First-principles data

1. amorphous InGaZnO4, hydroxyl's O at an O vacancy holding two H (charge +2): HSE06 on r2SCAN geometries (remark: such values missed their lab check; a learned potential made the glass; some sites aren't minima in HSE06; some sites include a lasting rearrangement of the glass) mean abs(C_Q) of ¹⁷O over 15 sites 5.60 MHz, lower end of the range of ¹⁷O C_Q magnitudes across 15 sites 3.91 MHz, max abs(C_Q) of ¹⁷O over 15 sites 7.41 MHz, 1σ spread in the magnitude of C_Q(¹⁷O) across 15 sites 0.90 MHz, ¹⁷O C_Q magnitude (mean of the 4 sites with 1 In and 1 Ga neighbors) 5.40 MHz, size of the quadrupole coupling C_Q of ¹⁷O (mean over the 3 sites where it's bonded to 1 In, 1 Ga and 1 Zn) 5.51 MHz